formula  symmetry  system  theory  calculated maximum gap around the Fermi energy [eV]  calculated E_gap (HOMO-LUMO) [eV]
ordered Mg₀.₅Hg₀.₅Se  P2₁/m, monoclinic  Li_{Hg}, 25% Li substitution  HSE06  0.980  0.000
Mg₂GaSbN₄  Pmn2₁, orthorhombic  Pb_{Ga}, 1 out of 4  PBEsol  0.904  0.000